Simulation summary

Crystal & Functional & Remark & Adsorption energy from the free atom (negative if bound) [eV] \\
\hline
a single Ru adatom on Ru(0001) with Zn in a quarter of its top layer & PBEsol & the same calculation in r2SCAN+rVV10 missed its lab check on metal adatoms; the added element's arrangement is assumed & -6.508 \\
a single Cu adatom on two layers of pseudomorphic Ru on Cu(111) & r2SCAN+rVV10 & this method missed its lab check on metal adatoms; the adatom is partly embedded, or the surface buckles under it; probably depends on the cell's size; the slab's magnetism may be an artefact; the added element's arrangement is assumed & -6.061 \\
a single Mo adatom on Mo(110) with Bi in a quarter of its top layer & RPBE & the same calculation in r2SCAN+rVV10 missed its lab check on metal adatoms; the adatom is metastable, as it's lower once it enters or rearranges the surface; the adatom is partly embedded, or the surface buckles under it; the added element's arrangement is assumed & -3.620 \\